DFT results

cubic dititanium carbide by r²SCAN -> shear modulus 81 GPa, Young's modulus 206 GPa
tetragonal Be4CdTe5 (I-4m2) by r2SCAN+rVV10 -> shear modulus 32 GPa, Young's modulus 81 GPa
defect chalcopyrite zinc indium selenide by r²SCAN -> shear modulus 19 GPa, Young's modulus 49 GPa
rhombohedral Mg3Rb2H8 (R-3m) by r²SCAN -> shear modulus 13 GPa, Young's modulus 34 GPa
triclinic Na4TeO5 (P-1) by r²SCAN -> shear modulus 45 GPa, Young's modulus 110 GPa
hexagonal NbNaO2 (P6_3/mmc) by r²SCAN -> shear modulus 112 GPa, Young's modulus 273 GPa
orthorhombic Al4Bi2O9 (Pbam) by r²SCAN -> shear modulus 79 GPa, Young's modulus 194 GPa
orthorhombic BiSn2Ba2 (Immm) by r²SCAN -> shear modulus 18 GPa, Young's modulus 45 GPa
orthorhombic PtSiSb (Pbca) by r2SCAN+rVV10 -> shear modulus 88 GPa, Young's modulus 218 GPa
triclinic Fe32O35 (P1) by r2SCAN+U -> shear modulus 56 GPa, Young's modulus 149 GPa
orthorhombic SrSbF5 (Pbcm) by r²SCAN -> shear modulus 21 GPa, Young's modulus 55 GPa
MnZrO3 (R3c) by r2SCAN+U -> shear modulus 75 GPa, Young's modulus 197 GPa
Ca3N2 (C2/m) by r²SCAN -> shear modulus 35 GPa, Young's modulus 91 GPa
orthorhombic MoNb2Hf (Immm) by r²SCAN -> shear modulus 56 GPa, Young's modulus 152 GPa
CuZn2GaTe4 (I-4) by r²SCAN -> shear modulus 27 GPa, Young's modulus 68 GPa
monoclinic ordered In0.25Al0.75N (Cm) by r²SCAN -> shear modulus 104 GPa, Young's modulus 263 GPa
tetragonal RuV2B2 (P4/mbm) by r²SCAN -> shear modulus 186 GPa, Young's modulus 460 GPa
tetragonal AlNi4 (I4/m) by r²SCAN -> shear modulus 86 GPa, Young's modulus 226 GPa
rhombohedral Y2SiS (R-3m) by r2SCAN+rVV10 -> shear modulus 47 GPa, Young's modulus 116 GPa
monoclinic Ba3Si2As4 (C2/c) by r²SCAN -> shear modulus 25 GPa, Young's modulus 62 GPa
Fe3Si2O8 (P21/c) by r2SCAN+U -> shear modulus 68.3 GPa, Young's modulus 175 GPa
monoclinic FeCuPr2O6 (P2_1/c) by r2SCAN+U -> shear modulus 79 GPa, Young's modulus 206 GPa
tetragonal Ir5Rh (P4/mmm) by r2SCAN+rVV10 -> shear modulus 235 GPa, Young's modulus 583 GPa
triclinic SrSi7P10 (P1) by r²SCAN -> shear modulus 36 GPa, Young's modulus 90 GPa